formula & space group & theory & remark & result \\
\hline
PdMnSbBi & P3m1 & DFT (PBE) & doubtful: it includes the strain energy of another functional's geometry & energy of formation -0.08 eV/atom \\
Cu$_{2}$Cr$_{3}$SbO$_{8}$ & R-3m & PBE+U & - & net moment 0.00 μB/atom \\